Compound & Symmetry & Theory & Field gradient Vzz (Nb) [×10²¹ V/m²] & Field gradient's asymmetry (Nb) & Quadrupole coupling size (Nb) [MHz] & Highest NQR line (Nb) [MHz] & Field gradient Vzz (Ru) [×10²¹ V/m²] & Field gradient's asymmetry (Ru) \\
\hline
NbPRu & Pnma & r²SCAN & -5.90 & 0.20 & 45.7 & 7.59 & -1.84 & 0.40 \\